Computed values

| Crystal | Symmetry | Theory | Incompressibility [GPa] |
|---|---|---|---|
| lithium scandium oxide (Li3Sc4O5) | P-3m1 | r2SCAN+rVV10 | 69 |
| copper gold oxide (Cu6AuO8) | P2/m | r2SCAN | 116 |
| Li10PbHg5Sn4Te20 | I-4 | r2SCAN+rVV10 | 29 |
| NbNi4IrCuTe2 | I-4m2 | r2SCAN | 119 |